{"compound": "diffusion of the pair of substitutional P and a vacancy on Al sites along the Σ5 (310)[001] symmetric tilt grain boundary in θ-CuAl2", "method": "RPBE", "remark": "not checked against measurements", "defect segregation energy, E_seg, from the CuAl₂ bulk to the boundary (negative for attraction) [eV]": -1.26}